First-principles data

We ran r2SCAN meta-GGA on TlCu$_{2}$TaS$_{4}$ (space group Ama2) and found that its density is 5.65 g/cm³, its energy above competing phases is 0 meV/atom and its cohesive energy is 4.47 eV/atom.

When Mn$_{6}$Zn$_{2}$N (space group I4/mmm) is calculated with r2SCAN meta-GGA, the density is 6.49 g/cm³, the cohesive energy is 3.21 eV/atom and the states at Fermi level is 0.49 per eV per atom.

We ran r2SCAN meta-GGA on Ta$_{4}$FeP (space group P4/mcc) and found that its density is 14.37 g/cm³, its cohesive energy is 7.02 eV/atom and its states at Fermi level is 0.46 per eV per atom. Experimentally, it has a density of 14.45 g/cm³ (Nb4CoSi type, X-ray density, X-ray diffraction).

When SrHgO$_{2}$ (space group R$\bar{3}$m) is calculated with r2SCAN meta-GGA, the density is 6.58 g/cm³, the energy above competing phases is -161 meV/atom and the cohesive energy is 3.84 eV/atom.

When Ni$_{4}$H (space group P$\bar{4}$3m) is calculated with r2SCAN meta-GGA, the density is 8.62 g/cm³, the cohesive energy is 4.11 eV/atom and the states at Fermi level is 1.251 per eV per atom.

When CsCaBi (space group P4/nmm) is calculated with r²SCAN+rVV10, the density is 4.76 g/cm³, the energy above competing phases is -99 meV/atom and the cohesive energy is 2.77 eV/atom.

When YNiAs (space group P6$_{3}$/mmc) is calculated with r2SCAN meta-GGA, the density is 6.79 g/cm³, the energy above competing phases is 39 meV/atom, the cohesive energy is 5.05 eV/atom and the states at Fermi level is 0.39 per eV per atom.

We ran r2SCAN meta-GGA on LiMn$_{3}$O$_{4}$ (space group P$\bar{4}$m2) and found that its density is 5.04 g/cm³, its cohesive energy is 4.84 eV/atom and its states at Fermi level is 0.19 per eV per atom.

We ran r2SCAN meta-GGA on Ta$_{2}$Ni$_{2}$Os (space group I4/mmm) and found that its density is 15.80 g/cm³, its cohesive energy is 7.02 eV/atom and its states at Fermi level is 0.52 per eV per atom.

We ran DFT (PBE) on TiNb (space group Fd$\bar{3}$m) (no spin) and found that its density is 6.62 g/cm³, its cohesive energy is 6.09 eV/atom and its states at Fermi level is 2.11 per eV per atom.

We ran r²SCAN+U on tetragonal MnV$_{2}$O$_{4}$ (space group I4$_{1}$/a) and found that its density is 4.72 g/cm³ and its energy above competing phases is -65 meV/atom. As measured, MnV2O4 (cubic spinel, Fd-3m) has a density of 4.76 g/cm³ (pycnometry).

We ran r²SCAN+rVV10 on Tl$_{2}$MnCrCl$_{6}$ (space group I4/mmm) and found that its density is 4.95 g/cm³ and its cohesive energy is 3.41 eV/atom.

We ran r²SCAN+U on Ba$_{2}$CoInO$_{5}$ (space group Imma) and found that its density is 6.21 g/cm³ and its energy above competing phases is -54 meV/atom.

When GdNiC$_{2}$ (space group Amm2) is calculated with r2SCAN meta-GGA, the density is 8.02 g/cm³, the energy above competing phases is -79 meV/atom, the cohesive energy is 6.36 eV/atom and the states at Fermi level is 0.30 per eV per atom.

When TaOCl$_{2}$ (tantalum oxide dichloride) (space group C2/m) is calculated with r2SCAN meta-GGA, the density is 5.27 g/cm³ and the cohesive energy is 5.46 eV/atom.

When K$_{2}$Ti$_{6}$O$_{12}$S (space group C2/m) is calculated with r²SCAN+rVV10, the density is 3.28 g/cm³, the energy above competing phases is 28 meV/atom and the cohesive energy is 6.36 eV/atom.

We ran r2SCAN meta-GGA on ordered CsSe$_{0.25}$S$_{0.75}$ (space group Pmm2) and found that its density is 3.29 g/cm³, its energy above competing phases is 5 meV/atom and its cohesive energy is 2.89 eV/atom.

We ran r2SCAN meta-GGA on CaZnFe$_{4}$O$_{8}$ (space group R3m) and found that its density is 4.84 g/cm³, its energy above competing phases is 81 meV/atom and its cohesive energy is 5.05 eV/atom.

When Nb$_{2}$I$_{6}$Cl (space group P$\bar{1}$) is calculated with r²SCAN+D4, the density is 5.30 g/cm³ and the energy above competing phases is 39 meV/atom.

When BiAs$_{2}$Te$_{3}$I$_{3}$ (space group P31m) is calculated with r2SCAN meta-GGA, the density is 5.67 g/cm³, the energy above competing phases is 15 meV/atom and the cohesive energy is 2.29 eV/atom.

When MgTeO$_{4}$ (space group P2$_{1}$/c) is calculated with r2SCAN meta-GGA, the density is 5.36 g/cm³, the energy above competing phases is -53 meV/atom and the cohesive energy is 4.33 eV/atom.

We ran r²SCAN+U+rVV10 on FeInO$_{3}$ (space group R3m) and found that its density is 6.19 g/cm³ and its energy above competing phases is 27 meV/atom.

When AuCu3-type USn$_{3}$ is calculated with r2SCAN meta-GGA, the density is 9.67 g/cm³, the energy above competing phases is -12 meV/atom, the cohesive energy is 4.06 eV/atom and the states at Fermi level is 0.75 per eV per atom. When it is measured, the density is 9.95 g/cm³ (L12).

We ran r²SCAN+U on Ni$_{4}$TeO$_{8}$ (space group P$\bar{1}$) and found that its density is 5.60 g/cm³ and its energy above competing phases is 96 meV/atom.